DFT results

We ran DFT (r2SCAN) on intermetallic NbW₂Mo₃(100) (C2/m, No. 12) (14.2 Å film) and found that its surface energy is 3.92 J/m2. We ran DFT (PBE) on a (010) film of CaMgSi (about 9 Å thick, with Pb for the outermost Mg) and found that its work function is 3.51 eV.